[r2SCAN+rVV10 with HSE06 band edges] B1 lead selenide, point defect Be_Pb (remark: this method missed its lab check): stable dopant charge state q (the only one) = 0.00 e
[ωB97M-V/C-PCM//B3LYP-D4] Si-O scission of Si(CH2CH2CF3)(OH)2-OSiH3 by OH⁻ in water, modelling a low-k film or a silane-derived monolayer, explicit solvation by 3 further H2O, 1 mol dm⁻³ etchant, by an associative mechanism (remark: this method missed its lab check): overall free-energy barrier ΔG‡ (25 °C, largest climb from the reactants or any earlier minimum) = 49.2 kJ/mol, log10 of the per-bond transition state theory rate in s⁻¹ at 25 °C in 1 M etchant = 4.2
[PBEsol + non-self-consistent spin-orbit coupling on rescaled r2SCAN geometries] Nb3Al (space group Pm-3n), free-standing 0.59 nm diameter [100] nanowire, 8 atoms per repeat, as Al2Nb6, 300 K, current along the wire (remark: not checked against measurements; functionals differ widely on its moments; run without spin, though it may be magnetic): ballistic conductance at E − EF = -0.2 eV = 3.72 G₀, ballistic conductance at E − EF = -0.1 eV = 3.38 G₀, ballistic conductance at E − EF = +0.1 eV = 4.66 G₀, ballistic conductance at E − EF = +0.2 eV = 3.35 G₀
[PBEsol on rescaled r2SCAN geometries] Cu (space group Fm-3m), Rh-H pair (Rh on Cu's site and interstitial H), 108-site supercell, 4.00 Å apart, sharing 1 host neighbour, H beside 6 Cu (remark: not checked against measurements): Eb (positive if bound) = 0.025 eV
[non-spin-polarized r2SCAN+rVV10//rev-vdW-DF2 in VASP] decomposition of Al(CH3)* to Al* + CH3* over Pt(111) (remark: the same calculation in rev-vdW-DF2 missed its lab check; these minima needn't be the lowest): forward reaction barrier relative to the local minimum directly before the TS = 0.073 eV, reverse activation barrier from the local minimum immediately after the transition state = 0.413 eV
[DD-PBE0 on HSE06 geometries] wurtzite gallium nitride, N_i–Sc_Ga center, charge +1, spin 1, about Cs symmetry, nucleus: N with 4 Ga at 1.90 to 1.96 Å, 2.82 Å from the atom with the most spin, mean of 2 alike (remark: the sign means little, as η is near 1): CQ(¹⁴N) = -0.59 MHz
[r2SCAN meta-GGA] Re (rhenium) (space group P63/mmc), point defect Pt_Re: q_Bader(Pt) = -0.88 e, Pt magnetic moment = 0 μ_B, relaxation volume = -0.2 Å³, minimum Pt-Re distance = 2.74 Å
[G0W0@ωB97X-D3(BJ)//ωB97X-D3(BJ)] gaseous GeH2MeCl, name: chloro(methyl)germane (remark: not checked against measurements): BE of occupied level 8 (levels counted from the highest, degeneracies grouped) = 23.1 eV, BE of occupied level 9 (levels counted from the highest, degeneracies grouped) = 24.7 eV